DFT results

[DFT (PBEsol)] otherwise H-terminated Si(001)-2×1, band of the Ge-Si stretch of SiH3 bonded to Ge (mixed with the motion of the slab's own bonds; one mode per cell) at the reacting site after the step Si2H6(g) → SiH3* + SiH3* (at the two atoms of one dimer (bare Si and bare Ge)), cell area 2.4 nm² (remark: the product may have lower forms): mean bond distance of the stretching bonds = 2.375 angstrom
[r²SCAN ΔSCF on r²SCAN+rVV10 geometries] OH-terminated α-cristobalite SiO2(101) bearing 4.9 single Si–OH groups per square nanometer, O atom (in C8H14HfNO; bonded to C and Hf; accepting an H bond from O) of the adsorbed product of the step O-Hf(C5H5)(NMe2)2* + MeOH → O-Hf(C5H5)(NMe2)(OMe)* + HNMe2 (earlier: HfCp(NMe2)3 binds at O-H and loses NMe2 as HNMe2), surface coverage 0.61 nm⁻² (remark: its lab check passed, but had no case like this; the product may have lower forms): O 1s core ionization energy (relative to the vacuum level of the surface with no adsorbate, calibrated using one experimental peak) = 537.28 eV, ΔEB(O 1s) relative to the substrate line = -0.69 eV, O 1s core-level shift excluding final-state screening, relative to the same line of the substrate = -0.08 eV, O 1s XPS shift due to final-state effects, measured from the substrate's own peak = -0.61 eV